Simulation summary

Calculations on cubic perovskite cesium cadmium fluoride (uniaxial strain ∥ [001]: +1.2%) with CHGNet 0.3.0+D3(BJ) (machine-learned potential) yield an energy relative to the unstrained structure of 0.524 meV per atom and a σ (uniaxial, tension positive) of 0.759 GPa.
With Tersoff (force field), we obtain for ordered Ge₀.₈₇₅Si₀.₁₂₅ (space group No. 156) ((0001)-plane biaxial strain: +1%) an energy relative to the unstrained structure of 2.598 meV per atom and an avg. in-plane stress (+ = tension) of 1.827 GPa.
Calculations on Hf₃N₂O₃ (space group No. 63) (uniaxial strain ∥ [001]: +2.25%) with MACE-MPA-0 (machine-learned potential) yield an energy relative to the unstrained structure of 4.880 meV per atom and a σ (uniaxial, tension positive) of 4.807 GPa.
Calculations on ordered MgSn₀.₅Si₀.₅N₂ (space group No. 82) ((100)-plane biaxial strain: +1.5%) with GGA-PBEsol yield an energy relative to the unstrained structure of 3.446 meV per atom and an avg. in-plane stress (+ = tension) of 3.042 GPa.